Computed values

Compound  Case  Theory  Remark  Isotropic ¹⁰³Rh hyperfine coupling a [MHz]  Axial ¹⁰³Rh hyperfine coupling b (A∥ = a + 2b) [MHz]
diamond cubic Si  substitutional Rh, charge 0, spin 1/2, about C3v symmetry, nucleus: Rh with 4 Si at 2.30 to 2.34 Å, part of the defect, 2.34 Å from the atom with the most spin  PBEsol on HSE06 geometries  transition-metal guests' couplings missed their lab check; sensitive to the k-mesh; the orbital term is left out, and may be large  -1.31  -12.5